crystal	space group	functional	CBM effective mass [m0]
orthorhombic NaAuO	Cmme	r2SCAN meta-GGA	0.89